[DFT-HSE06] MgO₂Zn (Pmc2₁, orthorhombic), Sn atom occupying a Zn lattice site (SnZn), an ordered alloy (remark: a further charge may be stable): maximum stable charge state = 2 e, lowest stable charge state = 0.00 e